{"compound": "Mo4InGeC2", "space_group": "P-6m2", "system": "(11-20) surface, 7.8 Å film", "method": "r²SCAN", "surface formation energy [J/m^2]": 2.10}
{"compound": "(010)-oriented Ga4AlP4Sb surface", "space_group": "Cm, #8", "system": "film thickness 7.9 Å", "method": "GGA-PBEsol", "E_vac − E_VBM [eV]": 5.22}
{"compound": "(110)-oriented Pd2InAl surface", "space_group": "P4/mmm, #123", "system": "film thickness 4.3 Å", "method": "HSE", "remark": "doubtful: it includes the strain energy of another functional's geometry", "surface formation energy [J/m^2]": 1.16}
{"compound": "Mn2FeAl3", "space_group": "P4/mmm, #123", "method": "HSE", "theoretical band-gap energy [eV]": 0.00}